A Ga atom (neighbours O at 1.84, 1.90, 1.96, 2.00 and 2.07 Å; nearest metal Zn at 2.94 Å; 2.48 Å from the defect) at interstitial H (charge +1; as a hydroxyl; nearest metals Ga at 2.5 Å, Zn at 2.6 Å, Zn at 2.7 Å, In at 2.7 Å and Zn at 3.1 Å) in InGaZnO4 with an amorphous structure was studied in r²SCAN (remark: not checked against measurements; a learned potential made the glass; without the cell's charged background, about 0.2 eV higher per unit of positive charge; with the core hole its sign may differ), where its Ga 1s BE shift (initial state only) vs. mean Ga BE of the defect-free film equals 0.18 eV and its Ga 1s binding energy shift in the initial-state approximation, relative to the same atom without the defect equals 0.36 eV.